| Compound | Symmetry | System | Method | Remark | Result |
|---|---|---|---|---|---|
| (111) ISF in fcc Au$_{0.75}$Pt$_{0.25}$ solid solution with random site occupancy | - | before any segregation | PBEsol on r2SCAN geometries | the same calculation in r2SCAN missed its lab check | fault energy 89.3 mJ/m² |
| first intermediate in the aqueous cleavage of the Si-O bond of SiF2-O in the ring SiF2O(SiH2O)2 (a cluster model of strained SiO2) by F⁻ | - | 3 further explicit waters, etchant at 1 mol/L, associative path; at this point: adduct | B3LYP-D4/C-PCM | - | Si-O distance (bond to the leaving group) 1.683 Å |
| the gas-phase dissociative electron attachment e⁻ + Ir(OAc) → Ir + OAc⁻ | - | - | CCSD(T)//ωB97X-D3(BJ) | not checked against measurements; a ground state's spin is unsure | thermochemical threshold energy at 0 K -0.06 eV |
| an extra Tl atom in organosilicate glass (SiCOH) with CH2 as a quarter of its bridges | - | Fermi level at mid-gap | HSE06 on r2SCAN geometries | not checked against measurements; the glass is a bond-switching model | most stable charge state 1 e |
| Si-N bond breaking by H2O (NH$_{3}$-assisted, aqueous, Si3N4 cluster model Si(OH)$_{3}$-NHSiH$_{3}$) | - | microsolvated by 3 extra waters, 1 mol/L etchant, associative route | ωB97M-V/SMD//B3LYP-D4 | this method missed its lab check | electronic energy of the third intermediate relative to the separated reactants (adduct) -45.1 kJ/mol; electronic energy of the fourth transition state relative to the separated reactants (Si-N breaks) -39.2 kJ/mol; electronic energy of the product complex relative to the separated reactants -74.1 kJ/mol |
| MoO2F adsorbed on Mo(110) precovered with 10.7 O per nm² | - | 1.12 nm² cell | r2SCAN+rVV10//rev-vdW-DF2 | the same calculation in rev-vdW-DF2 missed its lab check on clean surfaces; the layer rearranges into a higher form than its reference, and a lower one may exist; the layer has a lower arrangement that the search missed | adsorption energy (negative if bound) -4.38 eV; change in adsorption energy from the clean surface (positive if weaker) 1.32 eV |
| amorphous In-Ga-O with In:Ga = 1:1 | - | O atom (bonded to 1 In and 2 Ga; 3.96 Å from the defect) at interstitial H (charge +1; as a hydroxyl; nearest metals Ga at 2.4 Å, In at 2.6 Å, Ga at 2.9 Å, In at 3.0 Å and In at 3.2 Å) | HSE06 on r2SCAN geometries | such values missed their lab check; a learned potential made the glass | quadrupole coupling C_Q of ¹⁷O 5.40 MHz |
| oxygen-vacancy–nitrogen complex near the interface of an amorphous Al$_{2}$O$_{3}$ film on amorphous InGaZnO$_{4}$ | - | 1.6 Å from interface 2 on the amorphous InGaZnO$_{4}$ side | HSE06 | one site in one model; this method missed its lab check | isotropic N-14 hyperfine coupling of the atom with the most spin (charge state 0) 27.0 MHz |
| the aqueous equilibrium [Sb(OH)3] + HF ⇌ [SbF(OH)2(H2O)] | - | - | ωB97M-V/SMD//B3LYP-D4 with 12 explicit outer waters plus a DLPNO-CCSD(T) correction found without them | not checked against measurements, and ωB97M-V/SMD's mean absolute error on binding constants is 1.8 log units | log10 of the equilibrium constant at 25 °C 2.3 |
| parallel bilayer of PtS2 on H-MoTe2 in AbA CaB stacking | - | stacking written from the bottom layer up, anion sites capitalized, lattice mismatch fully accommodated by strain | rev-vdW-DF2 with spin-orbit coupling | not checked against measurements | valence band maximum relative to the vacuum above (at K) -5.246 eV; share of the valence band maximum on layer 1 from the bottom 98 %; share of the valence band maximum on layer 2 from the bottom 2 %; conduction band minimum relative to the vacuum above (at 0.70 of the way from Γ to K) -4.818 eV; share of the conduction band minimum on layer 1 from the bottom 7 %; share of the conduction band minimum on layer 2 from the bottom 93 % |
| β-ZrF4(-111) | - | reaction Zr(CH3)2* + F* + CH4(g) → Zr(CH3)3* + HF(g) at a top Zr atom (originally bonded to 6 F), 1.80 nm² cell | HSE06-D3(BJ)//r2SCAN+rVV10 | not checked against measurements | reaction energy of the ligand's uptake 2.64 eV |
| interstitial O in amorphous In-Ga-Zn oxide (In:Ga:Zn = 3:2:1) | - | charge -1, with O bonded to Ga at 1.97 Å, Ga at 2.11 Å, In at 2.15 Å | r2SCAN | a learned potential made the glass | Bader charge of that O -1.13 e |
| Cd-doped wurtzite ZnO with Cd on 41.7% of cation sites | - | stress-free, Zn$_{28}$Cd$_{20}$O$_{48}$ SQS supercell, one configuration, monodomain | HSE06 | not checked against measurements | piezoelectric constant e33 1.27 C/m²; piezoelectric constant e31 -0.56 C/m²; piezoelectric constant e15 -0.45 C/m²; piezoelectric constant e31,f of a clamped film -1.29 C/m² |
| amorphous indium gallium zinc oxide with an atomic ratio of In:Ga:Zn = 4:2:3 | - | Ga atom (bonded to 4 O; 3.96 Å from the defect) at interstitial H (charge -1; as H on metal; nearest metals In at 1.9 Å, In at 2.1 Å, In at 3.0 Å, Zn at 3.3 Å and Ga at 3.6 Å) | HSE06 on r2SCAN geometries | such values missed their lab check; a learned potential made the glass; usually not the lowest form at this charge | quadrupole coupling C_Q of ⁷¹Ga -15.6 MHz |
| clean silicon (100) surface with buckled Si-Si dimers and p(2×2) periodicity | - | etch step CF4(g) → CF3 (on 1 Si) + F (on 1 Si) (CF4 breaking its C-F bond), periodic surface cell, 1.18 nm² in area | r2SCAN+rVV10 | - | F-C distance at the transition state (a bond that the reaction breaks) 1.87 Å; lower bound on the transition state's imaginary frequency 518 cm-1 |
| hydroxylated monoclinic HfO$_{2}$(-111) surface (2.3 terminal OH/nm², 2.3 bridging OH/nm²) | - | surface O atom (bonded to 3 Hf, and to Hf of the adsorbate; 1.3 Å below the adsorbate-free surface's top heavy atom) beside the adsorbed product of the step O-H* + Hf(NEtMe)4 → O-Hf(NEtMe)3* + HNEtMe, adsorbate coverage of 0.76 per nm² | PBEsol ΔSCF on r2SCAN+rVV10 geometries | its lab check passed, but had no case like this; the product may have lower forms | core-level O 1s binding energy (from the vacuum level of the adsorbate-free surface, calibrated to one measured line) 535.24 eV; core-level O 1s binding-energy shift (relative to the substrate's own line) -0.11 eV |
| gaseous trimethoxoaluminium (Al(OMe)3) | - | Al atom (bonded to 3 O), isolated gas-phase molecule | PBEsol ΔSCF on r2SCAN+rVV10 geometries | its lab check passed, but lacked some of these elements; its calibration, in a metal, may not carry over | core-level Al 2p3/2 binding energy (from the vacuum level, calibrated to one measured line) 80.11 eV |
| Si–H bond rupture in aqueous medium with F⁻ as the etching species (SiGe represented by the cluster SiH(GeH$_{3}$)$_{2}$–H) | - | microsolvated by 3 extra waters, 1 mol/L etchant, associative route | ωB97M-V/SMD//B3LYP-D4 | this method missed its lab check | Gibbs energy of the reactant complex relative to the separated reactants (25 °C) 34.4 kJ/mol; Gibbs energy of the first transition state relative to the separated reactants (Si-F forms, 25 °C) 53.5 kJ/mol; Gibbs energy of the intermediate relative to the separated reactants (adduct, 25 °C) 46.5 kJ/mol; Gibbs energy of the second transition state relative to the separated reactants (Si-H breaks and H transfer, 25 °C) 122.3 kJ/mol; Gibbs energy of the product complex relative to the separated reactants (25 °C) -18.2 kJ/mol |
| the gas-phase dissociative ionization e⁻ + MeCp → C6H6⁺ (SMILES CC1=CC=C[C]1) + H + 2 e⁻ | - | parent molecule: methylcyclopentadienyl radical | ωB97M-V//ωB97X-D3(BJ) | not checked against measurements; a ground state's spin is unsure | thermochemical threshold energy at 0 K 13.02 eV |
| Cl-terminated Si$_{0.5}$Ge$_{0.5}$(100)-(2×1) (one Cl per dimer atom) | - | reaction SiH3Me → SiH2Me* + H* (SiH3Me = methylsilane), 1.22 nm² of surface per supercell | optB88-vdW//r2SCAN+rVV10 | not checked against measurements; one random arrangement of the alloy | reaction energy (from the separated reactants to the adsorbed products) 0.31 eV |
| polar orthorhombic (Pca21) ZrO2 with Gd on 3.12% of the cation sites and F on 1.56% of the anion sites | - | stress-free, one quasi-random Zr31GdO63F cell, single domain, axis 1 the long one and 3 along the polarization as counted from fluorite | PBEsol | not checked against measurements | piezoelectric constant d33 -2.5 pm/V; piezoelectric constant d31 -2.3 pm/V; piezoelectric constant d32 -3.0 pm/V; piezoelectric constant d15 -3.1 pm/V; piezoelectric constant d24 9.6 pm/V; piezoelectric constant d33,f of a clamped film (along c) -4.29 pm/V |
| overlayer of Al$_{2}$O$_{3}$ on (001)-oriented InP terminated by indium atoms | - | P atom (bonded to 4 In at 2.55 to 2.56 Å; 8.0 Å into the InP from the interface) in a stack | PBEsol ΔSCF on HSE06 geometries | atoms' shifts narrowly missed their lab check; one small model of the interface | core-level P 2p binding-energy shift (relative to the mean line inside the InP) 0.02 eV; initial-state part of the P 2p shift (relative to the mean line inside the InP) 0.02 eV; final-state (screening) part of the P 2p shift (relative to the mean line inside the InP) 0.00 eV |
| Al | No. 225 | tensile loading in the [211] direction, uniaxial stress state | r2SCAN | this method missed its lab check; in r2SCAN an instability sets in before the peak | ideal tensile strength (first peak of the true stress) 9.45 GPa; ratio of the ideal strength to the Young's modulus 0.081 |
| amorphous indium gallium zinc oxide with an atomic ratio of In:Ga:Zn = 10:1:1 | - | O atom (bonded to 3 In; 3.11 Å from the defect) at an O vacancy holding two H (charge +2; as one H on metal and a hydroxyl; the missing O was bonded to 3 In and 1 Zn; nearest metals In at 1.9 Å, In at 2.3 Å, Zn at 2.6 Å, In at 2.8 Å and In at 3.4 Å) | r2SCAN | not checked against measurements; a learned potential made the glass; without the cell's charged background, about 0.2 eV higher per unit of positive charge; with the core hole its sign may differ | initial-state O 1s binding-energy shift (relative to its element's mean in the defect-free film) -0.25 eV; initial-state O 1s binding-energy shift (relative to the same atom without the defect) -0.17 eV |
| W (110), bare | - | reaction SiH3(NiPr2) → SiH2(NiPr2)* + H* (SiH3(NiPr2) = (diisopropylamino)silane) at a full inhibitor layer of (dimethylamino)trimethylsilane (bound by SiMe3(NMe2) → SiC5H14N* + ½ H2; 2.0 per nm²), surface cell area 1.48 nm², p = 10 Pa | transition-state theory on optB88-vdW//r2SCAN+rVV10 | not checked against measurements; an unconfirmed saddle; other bonds change too; the inhibitors move aside, over an unknown barrier; with estimated vibrations | log10 of the reverse rate constant in s⁻¹ (250 °C) 4.8 |
| gaseous RhCp | - | name: (cyclopentadienyl)rhodium | ωB97M-V//ωB97X-D3(BJ) | - | C 2p share of the orbital emptied by vertical ionization 50 %; Rh 4d share of the orbital emptied by vertical ionization 48 %; root-mean-square radius of the orbital emptied by vertical ionization 1.8 Å |
| gas-phase dissociative electron attachment e⁻ + Ge(OH)(hfac) → Ge(OH) + hfac⁻ | - | hfac: hexafluoroacetylacetonato | PBE0-D3(BJ)//ωB97X-D3(BJ) | not checked against measurements | thermochemical threshold energy at 0 K 0.18 eV |
| Be-doped rock-salt MgO (4 Be replacing Mg in 16 formula units) | - | (001) thin film with 0% in-plane biaxial strain, single quasirandom configuration, P1 space group | r2SCAN+rVV10 | not checked against measurements | share of O in the valence band edge 0.97; share of O in the conduction band edge 0.51; share of Mg in the conduction band edge 0.33; share of Be in the conduction band edge 0.16 |
| reaction Zn(C2H5)(acac)* → Zn(acac)* + C2H5* on Rh(111) | - | acac: acetylacetonate | harmonic transition-state theory on optB88-vdW//rev-vdW-DF2 | the same calculation in rev-vdW-DF2 missed its lab check on barriers | log10 of the forward rate constant in s⁻¹ (200 °C) 12.6; log10 of the forward rate constant in s⁻¹ (300 °C) 12.6; log10 of the forward rate constant in s⁻¹ (400 °C) 12.6; log10 of the backward rate constant in s⁻¹ (300 °C, per site at unit coverages) 10.6; log10 of the reaction probability per collision from the gas (300 °C) 0.0 |
| CaAu2Si2 | I4/mmm | r2SCAN structure | r2SCAN | - | ballistic conductance per area (across the (001) plane) 0.549 ×10¹⁵ S/m²; ballistic conductance per area (across the (100) plane) 0.485 ×10¹⁵ S/m²; ballistic conductance per area (across the (110) plane) 0.473 ×10¹⁵ S/m²; ballistic conductance per area (across the (101) plane) 0.493 ×10¹⁵ S/m²; ballistic conductance per area (across the (111) plane) 0.476 ×10¹⁵ S/m² |
| the gas-phase ligand exchange BCl3 + Zn(C2H5)2 → BCl2CH2CH3 + Zn(C2H5)Cl | - | - | transition-state theory with Eckart tunneling on PW6B95-D3(BJ)//ωB97X-D3(BJ) | not checked against measurements | log10 of the rate constant in cm³ molecule⁻¹ s⁻¹ (100 °C, high-pressure limit) -17.0; log10 of the rate constant in cm³ molecule⁻¹ s⁻¹ (200 °C, high-pressure limit) -16.6; log10 of the rate constant in cm³ molecule⁻¹ s⁻¹ (300 °C, high-pressure limit) -16.3; log10 of the rate constant in cm³ molecule⁻¹ s⁻¹ (400 °C, high-pressure limit) -16.0 |
| silicon replacing one cobalt atom 3.0 Å beneath the CoSi(100) surface terminated by cobalt and silicon | - | - | BEEF-vdW on rescaled rev-vdW-DF2 geometries | the same calculation in rev-vdW-DF2 missed its lab check on pure metals; metastable, as a structure with a displaced host atom lies lower | segregation energy (from the like site 4.3 Å deep, negative if this site is favored) -0.44 eV |